At the HSE06 level, trigonal GaIn2As2Sb (space group No. 156) (uniaxial strain ε = -0.8% along [0001]) shows a computed electronic band gap of 0.00 eV. According to HISS, KNaAsH (space group P3m1) has an incompressibility of 17 GPa. At the revTPSS level, monoclinic Mo2YLaN6 (space group No. 6) shows a computed electronic band gap of 1.36 eV. At the r2SCAN level, SrGa2Se2Te2 (space group Cccm) shows an ε(0) of 11.5. According to SevenNet-l3i5+D3(BJ) (machine-learned potential), Li2Ga2Se3S (space group C2) has a VRH shear modulus G of 16.34 GPa, a Hill Young's modulus EH of 43.20 GPa, a highest Γ-point phonon frequency of the simulation cell of 391.2 cm^-1, an alloy formation enthalpy from the I-42d parent compounds LiGaS2 and LiGaSe2 of 1.900 meV/atom, a Poisson's ratio from the Hill-averaged bulk and shear moduli of 0.322 and a longitudinal sound velocity vl (polycrystalline) of 3.939 km/s. According to r2SCAN, triclinic WTaV2Ge8 (space group No. 2) has a ρ of 9.641 g cm⁻³, a nearest-neighbor distance averaged over all atoms of 2.671 Å, a unit-cell edge length a of 4.740 Å, a b lattice parameter of 6.621 Å, a length of lattice vector c of 6.659 Å and an avg. distance from Ta to its 10 NNs of 2.741 Å. At the PBEsol level, InGa4P3As2 (space group R3m) (at 1.5 GPa) shows a V/N of 21.7 A^3/atom. According to r²SCAN+rVV10, 1T-niobium disulphide has an electronic density of states near the Fermi level (within about 0.4 eV) of 0.516 states/eV per atom. At the OFR2 level, VCu (space group Pm-3m) shows an electronic density of states near the Fermi level (within about 0.2 eV) of 0.876 states/eV per atom and an average vF of 2.098 10⁵ m/s. According to r2SCAN, cubic Zn2TaMg (space group No. 225) has an electronic density of states near the Fermi level (within about 0.2 eV) of 0.837 states/eV per atom, an average vF of 3.411 10⁵ m/s, a direction-averaged Drude plasma frequency of 4.906 eV and a direction-averaged resistivity scaling figure of merit (ρ0λ) of 8.515 10⁻¹⁶ Ω m². According to r²SCAN+D3(BJ), trigonal InSnPSe (space group No. 156) (in the SnInAsSe lattice) has a nearest-neighbor distance averaged over all atoms of 2.616 Å and a mean bond length between the P site and its 3 nearest neighbours of 2.582 Å. At the r2SCAN level, tetragonal Al2NbTi (space group No. 123) shows an enthalpy of formation of -0.44 eV/atom. At the SevenNet-0 (machine-learned potential) level, tetragonal Al2Ir3Ta (space group No. 123) (remark: without LO-TO splitting) shows a highest Γ-point phonon frequency of 390 cm^-1. According to PET-OMat-S (machine-learned potential), La2ZnNiSb2 (space group P-6m2) has a V/N of 24.9 A^3/atom. At the GW (G0W0 from PBE) level, rhombohedral TaNaN2 (space group No. 166) (at a pressure of 10 GPa) shows a computed Eg (direct) of 2.757 eV. At the r2SCAN level, thortveitite-type YDS (+1.5% (100) biaxial strain) (remark: without LO-TO splitting) shows a highest Γ-point phonon frequency of 1086 cm^-1.